{"compound": "LaSnAlTiO6", "space_group": "F-43m", "system": "-2.4% uniaxial strain along [001]", "method": "PBEsol", "mass per unit volume [g cm⁻³]": 6.344, "average distance from each atom to its closest neighbor [angstrom]": 2.048, "minimum first-shell coordination distance d_min of Sn [angstrom]": 2.693, "d_max from Sn to its first coordination shell [angstrom]": 2.735, "mean transverse normal strain [%]": 0.745}
{"compound": "intermetallic Ru6Ir", "space_group": "P-3m1", "method": "r2SCAN", "formation energy [eV per atom]": 0.0}
{"compound": "intermetallic LiZr2NiIn", "space_group": "Cmmm", "method": "MACE-MPA-0 (machine-learned potential)", "shear modulus (VRH average) [GPa]": 29.82, "modulus of elasticity (Hill average) [GPa]": 75.77, "Poisson's ratio (Hill)": 0.271, "longitudinal sound velocity vl (polycrystalline) [km s⁻¹]": 3.831, "S-wave velocity of the polycrystalline material [km s⁻¹]": 2.149, "elastic Debye temperature θD [K]": 268.4}
{"compound": "ZB InP", "system": "-2% biaxial strain in the (001) plane", "method": "rev-vdW-DF2", "strain-induced change in total energy [meV/atom]": 5.704, "average in-plane stress (tensile positive) [GPa]": -1.779}
{"compound": "intermetallic Co2Cu", "space_group": "P-3m1", "method": "MS2", "magnetization M [μB/atom]": 1.1}
{"compound": "hafnium vanadium nitride (HfVN2)", "space_group": "P-6m2", "method": "PBEsol", "remark": "without LO-TO splitting", "maximum zone-center phonon frequency (no LO-TO splitting) [cm-1]": 674}
{"compound": "CrTiSiN", "space_group": "R3m", "method": "MACE-MPA-0 (machine-learned potential)", "V/N [A^3/atom]": 11}
{"compound": "lanthanum lutetium aluminum oxide (LaLuAl2O6)", "space_group": "P4/mmm", "system": "at 4.5 GPa", "method": "PBE", "V/N [A^3/atom]": 10}